First-principles data

DFT (r2SCAN) run on YSn3 (I4/mmm) finished: average Bader volume per Y atom = 17.3 Å3, average Bader volume per Sn atom = 29.1 Å3
DFT (r2SCAN) run on Y₁₁Mg₉Pt₄ (Cmmm, No. 65) finished: net magnetization = 0.04 μB per atom